According to LDA, MnFe3CoNi (Pm) (on the lattice of MnFe3PdNi) has a magnetization M of 1.79 μ_B/atom.
According to LDA, VFeCu$_{4}$ (Cmmm) has a magnetization M of 0.00 μ_B/atom.
At the GGA-PBEsol level, Co2Cu (P2/m) shows a magnetization M of 1.08 μ_B/atom.
According to vdW-DF2, MnPd$_{2}$PtNi$_{4}$ (P4/mmm) has a magnetization M of 0.82 μ_B/atom.
According to vdW-DF-cx, RuInO$_{4}$ (P2$_{1}$/c) has a magnetization M of 0.17 μ_B/atom.
According to MN15, CuCl2 (P21/c) has a magnetization M of 0.33 μ_B/atom.
According to GGA-PBEsol, Sc$_{3}$Fe$_{2}$Ru$_{6}$Ni (R$\bar{3}$m) (remark: doubtful) has a magnetization M of 0.31 μ_B/atom.
At the optB88-vdW level, Na$_{2}$Li$_{2}$MoO$_{4}$ (C2/m) shows a magnetization M of 0.22 μ_B/atom.
At the r2SCAN+D3(BJ) level, Hf$_{4}$VSSe$_{9}$ (P3m1) (on the lattice of Hf4ZrSSe9) shows a magnetization M of 0.07 μ_B/atom.
According to HSE, MnZn$_{3}$Te$_{2}$Se$_{2}$ (Cmm2) (on the lattice of MnNi3Te2Se2) has a magnetization M of 0.62 μ_B/atom.
According to HSE, Ba$_{3}$Sc$_{2}$Cr$_{2}$As$_{2}$O$_{5}$ (I4/mmm) (-3% biaxial strain in the (100) plane) has a magnetization M of 0.00 μ_B/atom.
At the r²SCAN level, UFeSn (P-62m) (remark: doubtful) shows a magnetization M of 0.39 μ_B/atom.
According to MS-PBEl, Co$_{3}$Ge (P6$_{3}$/mmc) has a magnetization M of 1.00 μ_B/atom.
At the LDA+U level, Cr2Se2ClI (Pmm2) (+2% biaxial strain in the (001) plane) shows a magnetization M of 1.01 μ_B/atom.
At the GGA-PBEsol level, ZrNb$_{3}$FeN$_{5}$ (Imm2) shows a magnetization M of 0.24 μ_B/atom.
According to rev-vdW-DF2, MnS2 (Fmm2) has a magnetization M of 0.34 μ_B/atom.